compound	symmetry	case	method	result
ordered Hf0.75Zr0.25N	Cmmm, #65	uniaxial [001] strain of +0.5%	DFT (PBE)	lattice constant a 6.423 Å; lattice constant b 9.099 Å; lattice constant c 3.233 Å; density 12.00 g/cm³; mean distance to the nearest neighbour 2.259 Å; shortest distance from Zr to its first shell of neighbours 2.308 Å
Sn3CO8	C2, #5	-	DFT (LDA)	computed band gap 1.0 eV